Simulation summary

## Na6CdGe2 (space group C2/m)
DFT (r2SCAN) results
DOS at E_F: 0.031 per eV per atom

## Pd3Pt2Au4 (space group C2/m)
DFT (r2SCAN) results
spectral reflectance R(λ) at 450 nm: 58 %
spectral reflectance R(λ) at 550 nm: 62 %
spectral reflectance R(λ) at 633 nm: 66 %
spectral reflectance R(λ) at 650 nm: 67 %

## V4AuGaN2 (space group P-6m2)
DFT (r2SCAN) results
bare plasma frequency ω_pl: 3.28 eV
RMS Fermi velocity: 3.13 ×10⁵ m/s
ρ·λ: 14.7 ×10⁻¹⁶ Ω m²
minimum unscreened plasma frequency: 1.98 eV
largest principal plasma frequency: 3.76 eV
ρ_0λ along the best axis: 11.3 ×10⁻¹⁶ Ω m²

## Ti13Rh8Al9 (space group R3m)
DFT (r2SCAN) results
elastic shear modulus: 92.9 GPa
Young's modulus E: 233 GPa
negative ratio of transverse to axial strain: 0.26
mass per unit volume: 6.07 g/cm3
bulk modulus B: 159 GPa
universal anisotropy: 0.01

## TaPtTe2 (space group P2_1/c)
r2SCAN+rVV10 results
Fermi-level DOS including spin-orbit effects: 0.48 per eV per atom

## Sr8NiPd2 (space group C2/m)
r2SCAN+rVV10 results
bare plasma frequency ω_pl: 1.89 eV
RMS Fermi velocity: 3.14 ×10⁵ m/s
ρ·λ: 47.0 ×10⁻¹⁶ Ω m²
minimum unscreened plasma frequency: 1.58 eV
largest principal plasma frequency: 2.26 eV
ρ_0λ along the best axis: 35.8 ×10⁻¹⁶ Ω m²

## ScMo2Mn9 (space group C2)
DFT (r2SCAN) results
magnitude of C_Q(Mo): 1.51 MHz
frequency of the uppermost Mo NQR line: 0.412 MHz

## YCuSi (space group P6_3/mmc)
DFT (r2SCAN) results
computed band-gap energy: 0.00 eV

## C11H14N2O4S (space group P2_1)
r2SCAN+rVV10 results
CBM effective mass: 6.00 m_e

## SnGe3Se4 (space group Pmn21)
r2SCAN+rVV10 results
enthalpy of formation: -0.17 eV per atom

## MgCd2ZnO4 (space group Imma)
DFT (r2SCAN) results
CBM effective mass: 0.21 m_e

## LiCrV(PO4)2F2 (space group P1)
r2SCAN+U results
Curie temp.: 19 K
T_MF: 32 K
Curie-Weiss temperature θ_CW: 20 K
magnon bandwidth W: 21 meV
D_sw: 17 meV Å²
micromagnetic exchange stiffness: 0.16 pJ/m